According to r²SCAN, the (001) surface of ZrMo2Al4 (space group I4/mmm) has an E_vac − EF of 3.88 eV.

According to GGA-PBEsol, a (20-1)-oriented surface of monoclinic LiCa3Ga3 (space group C2/m) has an E_vac − EF of 2.77 eV.

According to r²SCAN, a (102)-oriented surface of tetragonal YCu2Si2 (space group I4/mmm) has an E_vac − EF of 3.62 eV.

According to r²SCAN, a (0001)-oriented surface of hexagonal Zr2Fe3Ge (space group P63/mmc) has an E_vac − EF of 3.64 eV.

At the r²SCAN level, the (101) surface of Ta4GaSi (space group P4/mcc) shows an E_vac − EF of 3.99 eV.

At the r²SCAN+rVV10 level, a (211)-oriented surface of ferrite (Fe) shows an E_vac − EF of 4.11 eV. Measurements on Fe (α, Im-3m) find a work function of 4.5 eV (polycrystal, Richardson value with fitted prefactor, thermionic emission).

At the r²SCAN+rVV10 level, a (001)-oriented surface of tetragonal BaAg6Ge2 (space group P4/mmm) shows an E_vac − EF of 2.06 eV.

According to r²SCAN, a (017)-oriented surface of orthorhombic La3Ag2Zn2Si4 (space group Immm) has an E_vac − EF of 3.68 eV.